Simulation summary

Q: What does r²SCAN-D4//ωB97X-D3(BJ) give for the gas-phase protolysis MoO2Cl2 + (CH3)3CNH2 → MoO2((CH3)3CNH)Cl + HCl (remark: the same calculation in ωB97M-V missed its lab check on transition metals' reaction enthalpies)?
A: The 298 K reaction enthalpy is 17.7 kJ mol⁻¹.

Task: estimate the LAK + Landauer transport result for interstitial C at the asymmetric 48.9° grain boundary (1 -4 0)/(-10 -2 7) (Σ51) in bcc Mo (site ranked 3 of 123 from the most stable by a learned potential, 0.81 solute atoms per nm²) (remark: the same calculation in r2SCAN missed its lab check on pure metals' clean boundaries).
Answer: solute-induced increase in specific grain boundary resistance 0.042 fΩ m², area-specific resistance 1.11 fΩ m², ⟨R⟩ for electrons impinging from the (1 -4 0) grain 57.4 %, ⟨R⟩ for electrons impinging from the (-10 -2 7) grain 55.4 % and area-normalized Landauer conductance 0.5091 ×10¹⁵ S/m²

Q: What does r²SCAN+rVV10 give for the reaction Si-O + HF → Si-F + H-O of one molecule with one Si-O bond in borophosphosilicate glass (BPSG) with 3 B and 2 P atoms per 14 Si atoms (Si28B6P4O75 cell) (site selected as typical, Si–O distance 1.61 Å, first shell of 4 O for the attacked Si and 2 Si for the leaving O, Si–O–Si = 137°) (remark: the glass is a bond-switching model; the highest of 2 saddles)?
A: The theoretical HOMO–LUMO gap of the transition-state cell at Γ is 5.68 eV.

Q: What does HSE06 give for an O vacancy in a stack of monoclinic HfO2(010) between W(110) electrodes with 5.6 more O per nm² (1.8 Å from the electrode's outer plane at interface 1, at a site bonded to 2 Hf + 2 W, 9.4×10¹³ per cm²) (remark: one site in one model)?
A: The number of electrons the electrode gains from the defect, from Bader analysis is 1.17.

Task: estimate the HSE06 on r²SCAN geometries result for an O atom (bonded to 1 In, 1 Ga and 1 Zn at 1.80 to 2.08 Å) in a-InGaZnO (In:Ga:Zn = 2:2:1) (pristine, quenched model 4) (remark: such values missed their lab check; a learned potential made the glass).
Answer: nuclear quadrupole coupling constant C_Q of ¹⁷O 4.97 MHz

Task: estimate the HSE06 result for Sb on P's site in zinc-blende BP in F-43m (neutral).
Answer: isotropic on-site force constant of Sb 24.3 eV/Å²

Task: estimate the r²SCAN result for B migration by the vacancy mechanism in wurtzite GaN in P63mc (path: the lowest for long-range travel, on Ga's site, paired with a vacancy of Ga, charge -3) (remark: not checked against measurements).
Answer: migration energy 2.06 eV

Q: What does rev-vdW-DF2//r²SCAN+rVV10 give for an inhibitor layer of butanoic acid (bound by nPrCOOH → C4H7O* + O* + ½ H2) on clean W(110) (lateral cell area: 1.48 nm²) (remark: r2SCAN+rVV10 missed its lab check on layers' densities and losses; the first product reacted further)?
A: The full-layer coverage, until sites run out or further molecules gain over 1.9 eV less than the first is 4.0 molecules per nm².

Q: What does r²SCAN give for Sb at an Ta site in a-TaN (unweighted average over sites) (remark: not checked against measurements; a learned potential made the glass; some hops don't start from their lowest state; some hops differ from the host atom's; only 2 sites gave a value; sites were chosen for an easy hop of the host's atom)?
A: The E_bind to an adjacent Ta vacancy (> 0 for attraction) is 1.05 eV and the relative activation energy for vacancy hopping vs Ta (barrier difference less binding) is -2.14 eV.

Q: What does transition-state theory on r²SCAN+rVV10 give for the reaction WF6 → WF5* + F* at a full inhibitor layer of aniline (bound by aniline → C6H6N* + ½ H2; 4.5 per nm²), less one molecule per cell, on bare TiN(100) (1.78 nm² cell, gas at 10 Pa) (remark: not checked against measurements; from a constrained structure, not a true saddle; the adsorbed precursor is ionized, so this holds only at about one per cell; the rate leaves out the wait in a deeper state, so may be far too fast; the top may be a constrained point on the way into the layer; with estimated vibrations)?
A: The log10 of the net turnover frequency in s⁻¹ at 250 °C, neglecting competing reactions is 3.8, the log10 of the net turnover frequency in s⁻¹ at 400 °C, neglecting competing reactions is 3.1 and the log10 of the net turnover frequency in s⁻¹ at 550 °C, neglecting competing reactions is 2.7.

Q: What does rev-vdW-DF2 give for monolayer GaSe-type AlS on a polar monolayer of α-In2Se3 (2×2 on √3×√3 cells, rotated by 30°, the polar layer strained to fit, the polar layer's dipole away from GaSe-type AlS, which lies on its sixfold side) (remark: not checked against measurements)?
A: The valence band edge of GaSe-type AlS relative to the vacuum below the polar layer is -5.257 eV, the conduction band offset (GaSe-type AlS's edge minus the polar layer's) is 1.338 eV and the conduction band edge of GaSe-type AlS relative to the vacuum below the polar layer is -3.333 eV.

Task: estimate the HSE06 on r²SCAN geometries result for a Zn atom (bonded to 4 O; 3.60 Å from the defect) at interstitial H (charge -1; as a hydroxyl; nearest metals Ga at 2.4 Å, Zn at 2.5 Å, Ga at 2.8 Å, Ga at 2.9 Å and In at 3.0 Å) in a-InGaZnO (In:Ga:Zn = 4:2:3) (remark: such values missed their lab check; a learned potential made the glass; it may ionize in a larger cell; metals trap two of the electrons, and in HSE06 such forms are almost never as stable as charge +1; includes a lasting rearrangement of the glass).
Answer: C_Q (e²qQ/h) of ⁶⁷Zn -13.9 MHz

Q: What does DD-PBE0 on HSE06 geometries give for As on Si's site next to a vacancy of Si in 4H-SiC in P63mc (4H polytype, charge -1, spin 1, on the quasi-cubic site of Si and the quasi-cubic site of Si, about C1 symmetry, nucleus: As with 4 C at 1.82 to 1.95 Å, part of the defect, 4.88 Å from the atom with the most spin) (remark: the isotropic part lacks core polarization)?
A: The isotropic hyperfine coupling to arsenic-75 is -0.63 MHz and the ⁷⁵As anisotropic HFCC (A∥ − A_iso)/2 is 0.31 MHz.

Task: estimate the DD-RSH-CAM + a hydrogenic model with r²SCAN's band mass result for fluorine at an interstitial site (F_i) in rhombohedral antimony telluride (remark: an unsure finite-size correction; a lower state may be missing; spin-orbit coupling matters here, and is left out; this method missed its lab check).
Answer: (0/1-) defect level above the top of the valence band 0.00 eV and (0/1-) defect level below the bottom of the conduction band 0.28 eV

Task: estimate the LAK on r²SCAN geometries result for a Zn atom (bonded to 4 O at 1.89 to 2.03 Å) in a-InGaZnO (In:Ga:Zn = 4:1:1) (pristine, quenched model 2) (remark: such values missed their lab check; a learned potential made the glass).
Answer: C_Q (e²qQ/h) of ⁶⁷Zn -20.7 MHz

Task: estimate the r²SCAN+rVV10 result for rs-Al0.75Sc0.25N with 16.7 cation% Gd (relaxed lattice parameters and positions (zero stress), one Al28Sc12Gd8N48 SQS, no configurational averaging).
Answer: Al effective coordination number 5.2, d_mean(Al), bond length 2.067 angstrom, Sc effective coordination number 5.7, d_mean(Sc), bond length 2.199 angstrom, Gd effective coordination number 5.7 and d_mean(Gd), bond length 2.334 angstrom